Computed values

Crystal, Space group, Case, Method, Adsorption energy of whole NH3 in r2SCAN [eV]
Cu5ZrB2, "Immm, no. 71", (103) surface plane, DFT-r2SCAN, -1.26
Ho2PSe, "Pmmn, no. 59", (010) surface plane, DFT-r2SCAN, -1.00
InZn5Ba5, "P-6m2, no. 187", (0001) surface plane, DFT-r2SCAN, -0.58
CoSmGe2, "Cmcm, no. 63", (131) surface plane, DFT-r2SCAN, -1.00
Fe2Si, P-3m1, (0001) surface, DFT-r2SCAN, -1.05
Mg4In, I4/m, (121) surface, DFT-r2SCAN, -0.65
ZnBa4O, "Cmcm, no. 63", (100) surface plane, DFT-r2SCAN, -0.61
antiperovskite InNd3N, "Pm-3m, no. 221", (100) surface plane, DFT-r2SCAN, -0.75
ordered Ta0.5Nb0.5C, "R-3m, no. 166", (10-14) surface plane, DFT-r2SCAN, -0.86
AgAsS, "Pnma, no. 62", (101) surface plane, DFT-r2SCAN, -0.94
Al8Mn4U, "I4/mmm, no. 139", (110) surface plane, DFT-r2SCAN, -0.77
Cu4SrSi, "Cmmm, no. 65", (010) surface plane, DFT-r2SCAN, -0.68